Computed values

[ωB97M(2) with measured sublimation enthalpies] reaction 6 Zn(C2H5)2(g) + 2 MoOF4(g) → Mo(s) + MoO2F2(g) + 6 Zn(C2H5)F(g) + 3 C2H4(g) + 3 C2H6(g) (remark: the same calculation in ωB97M-V missed its lab check): change in enthalpy on reaction, ΔH, at 298 K = -2.02 eV
[ωB97M-V with measured sublimation enthalpies] reaction 1/3 Ru3(CO)12(g) → Ru(s) + 4 CO(g) (remark: this method missed its lab check): change in enthalpy on reaction, ΔH, at 298 K = 1.38 eV
[ωB97M(2) with measured sublimation enthalpies] reaction 1/2 [RhCl3]2(g) + SiH3CH3(g) → Rh(s) + SiCl3CH3(g) + 3/2 H2(g) (remark: the same calculation in ωB97M-V missed its lab check): change in enthalpy on reaction, ΔH, at 298 K = -4.89 eV